Simulation summary

CuAl₂(101) on a BeSe(110) substrate by r2SCAN+rVV10 with HSE06 band edges (remark: this method failed a lab check: a barrier's change between two metals on one substrate) → electron barrier 1.50 eV, hole barrier 1.84 eV
rhombohedral Al₂O₃(011̄2) on CuInS₂(101) by r2SCAN+rVV10 with HSE06 band edges → valence offset (film less substrate) -3.21 eV, conduction offset (film less substrate) 3.80 eV
TaB₂(101̄2) grown on ZnIn₂Te₄(100) by r2SCAN+rVV10 → shortest distance across 2.63 Å, interface dipole -1.33 eV
Ru(101̄0)–1L GaTe interface by r2SCAN+rVV10 (remark: the sheet didn't stay whole) → unrelaxed work of separation 3.33 J/m², spacing 1.82 Å, work function of the contact 4.83 eV, change of vacuum level on adding the sheet -0.351 eV
triclinic Bi₄Ta₂O₁₁ [P1̄] by DFT-r2SCAN → shear modulus 48 GPa, Young's modulus 122 GPa
ScPt₃(100) grown on Y₃Al₅O₁₂(100) by r2SCAN+rVV10 → shortest distance across 2.07 Å, interface dipole 1.14 eV
Im-3m Fe(110) on Immm CsS(011) by r2SCAN+rVV10 (remark: this method failed a lab check: work of separation) → work of separation 1.47 J/m²
P4/mmm MnAl(101) on Fm-3m K2Se(111) by r2SCAN+rVV10 (remark: this method failed a lab check: work of separation) → work of separation 0.327 J/m²